Simulation summary

Q: What does DFT-LDA give for ZnTiF6 (zinc titanium fluoride) (space group R-3) (remark: doubtful: it includes the strain energy of another functional's geometry)?
A: The formation energy is -3.19 eV per atom.

Q: What does HSE06 hybrid DFT give for intermetallic TaNi2 (space group Fd-3m)?
A: The formation energy is -0.06 eV per atom.

Q: What does GGA-PBEsol give for AgLuTe2 (silver lutetium telluride) (space group R-3m)?
A: The formation energy is -0.74 eV per atom.

Task: estimate the r2SCAN+rVV10 result for Li2MgSnS4 (lithium magnesium tin sulfide) (space group Pc).
Answer: formation energy -1.27 eV per atom

Q: What does GGA-PBEsol give for ScNbO4 (space group I41/amd)?
A: The formation energy is -3.02 eV per atom.

Task: estimate the SCAN+rVV10 result for IrSF (space group P3m1).
Answer: formation energy -0.97 eV per atom

Q: What does MS-PBEl give for ZrNb2SiC4 (space group P3m1)?
A: The formation energy is 0.01 eV per atom.

Task: estimate the HSE06 hybrid DFT result for Hg2Zn3SSe4 (space group R3m).
Answer: formation energy -0.62 eV per atom